We ran RPBE//r²SCAN+rVV10 on the etch step (*O)2SiF2 + HF(g) + H2O(g) → (*O)SiF3 + *OH + H2O(g) (HF breaking the Si-O back bond, with H2O as the proton's relay) on SiO₂ (amorphous, F coverage 4.1 nm⁻²) (fourfold-coordinated Si, initially 1.56/1.58 Å from its F neighbors and 1.60/1.61 Å from its O neighbors, 1.61 Å bond dissociates, 1.45 nm² simulation cell) (remark: not checked against measurements; one patch of a glass that a learned potential made; one site of one small amorphous model; the surface is metastable, as it has a lower form) and found that its E(slab with both reactants co-adsorbed) − E(slab) − ΣE(isolated molecules) is -0.02 eV, its E(separated products) − E(separated reactants) is -0.10 eV, its energy of the adsorbed products relative to the separated reactants is -0.29 eV and its E_des of the gaseous product is 0.19 eV.